First-principles data

GGA-PBEsol run on orthorhombic WIr₂Co (Ama2) finished: volume = 13 A^3/atom
HSEsol run on orthorhombic Zr₃SiN (Cmcm), (100) surface, 6.9-Å-thick slab (remark: doubtful: it includes the strain energy of another functional's geometry) finished: surface energy γ = 2.6 J/m²
AM05 run on shandite (Ni₃Pb₂S₂), Zn atom occupying a Ni lattice site (Zn_{Ni}), 1 of 12 replaced (remark: doubtful) finished: ΔE_sub = 0.7 eV
r²SCAN run on triclinic Mo₂CoAl₉ (P1), neutral missing Al atom (v_{Al}) (site 5 of 5), 36-atom simulation cell finished: average DOS within approximately ±0.4 eV of the Fermi level = 0.538 states/eV per atom
MS0 run on tetragonal Zr₂FePtAs₂ (I4̄2d) (remark: doubtful: it includes the strain energy of another functional's geometry) finished: heat of formation = -0.9 eV atom⁻¹
TASK run on tetragonal Zr₂MnCu (P4/mmm), (110) surface, 4.5-Å-thick slab (remark: doubtful) finished: magnetization M = 0.2 μB/atom
HISS run on hexagonal RuCo₃ (P6̄m2), (112̄0) surface, 7.7-Å-thick slab finished: theoretical E_gap = 0.0 eV
GGA-PBEsol run on tetragonal TiPd₃ (I4/mmm), (100) surface, 3.9-Å-thick slab finished: average DOS within approximately ±0.2 eV of the Fermi level = 1.032 states/eV per atom
HSE run on monoclinic Sc₉Hf₆As₂N₁₀ (Cm), large pair separation finished: average DOS within approximately ±0.4 eV of the Fermi level = 0.253 states/eV per atom
HSE run on tetragonal yttrium tetraboride (P4/mbm), Zr atom occupying an Y lattice site (Zr_{Y}), 1 of 8 replaced finished: ΔE_sub = 1.0 eV
HSE run on YScGe2 (Pmc21), neutral Sc-on-Y antisite, 32-atom cell, from the pure elements (remark: doubtful: it includes the strain energy of another functional's geometry) finished: defect formation energy = 0.2 eV
HSE run on monoclinic In₂Ga₂S₅Se (C2), (100) surface, 4.6-Å-thick slab finished: EA = 4.9 eV
HSEsol run on cubic CaRh₃O₄ (Pm3̄n) finished: average DOS within approximately ±0.4 eV of the Fermi level = 0.404 states/eV per atom
GGA-PBEsol run on orthorhombic La₆In₂GaGe (F222) finished: volume = 29 A^3/atom
GGA-PBEsol run on monoclinic Hf₂Sn₂S₅Se₃ (Pm), neutral Sn antisite on the S site (Sn_{S}) (site 2 of 5), relative to the pure elements, supercell of 24 atoms (remark: doubtful: it includes the strain energy of another functional's geometry) finished: defect formation energy = 3.2 eV
r²SCAN run on Co2Pt3Cu (P4/mmm), (101) surface, 7.8 Å film finished: magnetization M = 0.9 μB/atom
BEEF-vdW run on Pd2Au5Ag (Pbam), neutral Pd vacancy, 32-atom cell finished: average DOS within approximately ±0.4 eV of the Fermi level = 0.316 states/eV per atom
LDA run on orthorhombic Ga₃AlAs₂Sb₂ (Cmm2) finished: theoretical HOMO-LUMO gap = 0.000 eV
r²SCAN+D3(BJ)-ATM run on tetragonal HfZr₂Cu (P4/mmm), Ta atom occupying a Hf lattice site (Ta_{Hf}), 1 of 8 replaced finished: average DOS within approximately ±0.4 eV of the Fermi level = 0.840 states/eV per atom
r²SCAN run on tetragonal Ti₂WMn₃ (P4/mmm), Fe atom occupying a Mn lattice site (Fe_{Mn}) (8-fold site), 8.33% Fe substitution finished: electron spin polarization in an energy window around E_F = -38.26 %, total magnetic moment per cell = 2.027 μB, largest atomic spin magnetic moment = 1.524 μB
r²SCAN run on Hf3Si2 (P4/mbm), Ir substituting for Si, 1 in 12 finished: average DOS within approximately ±0.4 eV of the Fermi level = 0.641 states/eV per atom
PET-OMAD-S (machine-learned potential) run on tetragonal CaZr₄Zn₅ (P4/mmm), (110) surface, 4.7-Å-thick slab finished: surface energy γ = 1.5 J/m²
optPBE-vdW run on triclinic InGa₃PAs₃ (P1), (010) surface, 4.0-Å-thick slab finished: ionization potential (IP) = 5.4 eV
HSE run on orthorhombic Ag₂Al₆As₃PTe₄ (Fmm2) finished: heat of formation = -0.5 eV atom⁻¹
HSE run on ScTaAl4 (F-43m), neutral Sc vacancy, 24-atom cell, from the pure elements (remark: doubtful: it includes the strain energy of another functional's geometry) finished: defect formation energy = 3.9 eV
r²SCAN run on V6MnIn (Pm-3), Zn substituting for Mn, 1 in 4 finished: lattice parameter along the a axis = 4.804 Å, average distance from the dopant site to its 12 nearest neighbors = 2.747 Å, volume change per atom = 1.341 %
r²SCAN run on monoclinic ScBi₃O₆ (P2₁/c) finished: effective mass of electrons = 0.54 m0
r²SCAN run on cubic Mn₄Fe₇RhSi₄ (P4̄3m) (remark: doubtful: it includes the strain energy of another functional's geometry) finished: E_mix (ref. MnFe₂Si and MnRh₂Si, both Fm3̄m) = 13.76 meV/atom
HSE run on orthorhombic yttrium scandate (Pmn2₁) finished: heat of formation = -3.6 eV atom⁻¹
rVV10 run on trigonal bismuth selenobromide (P3m1), 2D slab, 4-layer stack finished: direction-averaged hole mass m_h (harmonic mean) = 1.475 m0
r²SCAN+rVV10 run on Mg2ZrO4 (C2/m), (010) surface, 8.3 Å film finished: surface energy γ = 1.7 J/m²
r²SCAN+rVV10 run on monoclinic AsS₂ (P2₁), vanadium atom occupying an As lattice site (site 3 of 4), 1 of 8 replaced finished: lattice parameter along the a axis = 7.074 Å, b lattice parameter = 10.16 Å, c-axis lattice parameter = 7.594 Å, average distance from the dopant site to its 3 nearest neighbors = 2.380 Å, volume change per atom = -3.925 %